First-principles data

trigonal ordered Sr0.5Ca0.5AgP (space group P-3m1) was studied in PBEsol (remark: doubtful: the gap is so narrow that the bands may be inverted), where its harmonic average of the effective mass of holes over crystal directions equals 0.072 mₑ.